First-principles data

formula  system  functional  remark  result
amorphous mixed oxide of indium, gallium and zinc in the atomic proportions 2:1:1  O atom (bonded to 3 In; 2.82 Å from the defect) at an O vacancy holding one H (charge -1; as H on metal; the missing O was bonded to 3 In and 1 Zn; nearest metals In at 2.0 Å, In at 2.1 Å, Zn at 2.3 Å, In at 2.5 Å and Zn at 3.3 Å)  HSE06 on r2SCAN geometries  such values missed their lab check; a learned potential made the glass; it may ionize in a larger cell; metals trap two of the electrons, and in HSE06 such forms are almost never as stable as charge +1; includes a lasting rearrangement of the glass  electric quadrupole coupling constant C_Q of the O-17 nucleus 5.66 MHz
InGaZnO4 in a low-density amorphous state at 4.75 g/cm³  O atom (bonded to 2 In and 1 Ga at 1.85 to 2.12 Å), pristine structure from quench run 3  r2SCAN with semicore states  such values missed their lab check; a learned potential made the glass  electric quadrupole coupling constant C_Q of the O-17 nucleus 4.85 MHz
amorphous mixed oxide of indium, gallium and zinc in the atomic proportions 3:1:2  O atom (bonded to 1 In, 1 Ga and 1 Zn; 3.88 Å from the defect) at interstitial H (charge -1; as a hydroxyl; nearest metals In at 2.4 Å, In at 2.5 Å, Ga at 2.6 Å, Zn at 2.7 Å and Zn at 2.8 Å)  HSE06 on r2SCAN geometries  such values missed their lab check; a learned potential made the glass; metals trap two of the electrons, and in HSE06 such forms are almost never as stable as charge +1  electric quadrupole coupling constant C_Q of the O-17 nucleus 4.86 MHz
amorphous mixed oxide of indium, gallium and zinc in the atomic proportions 1:1:2  O atom (neighbours Ga at 1.89 Å (which has 4 O), Zn at 1.97 Å (5 O), Zn at 2.06 Å (4 O), In at 2.63 Å (6 O); 2.02 Å from the defect) at an O vacancy (charge +2; the missing O was bonded to 2 In and 2 Zn; nearest metals Zn at 2.0 Å, In at 2.4 Å, In at 2.4 Å, Zn at 3.0 Å and Ga at 3.4 Å)  LAK on r2SCAN geometries  such values missed their lab check; a learned potential made the glass; includes a lasting rearrangement of the glass  electric quadrupole coupling constant C_Q of the O-17 nucleus -3.45 MHz; EFG tensor asymmetry 0.43